Computed values

HSE06+rVV10 on r2SCAN+rVV10 geometries gives one Ir atom on free-standing pristine monolayer 1H-MoS2, at 4% biaxial tension (remark: not checked against measurements; a trap on the path costs more to leave) an activation energy for penetration of the sheet from the site where it lands of 0.76 eV.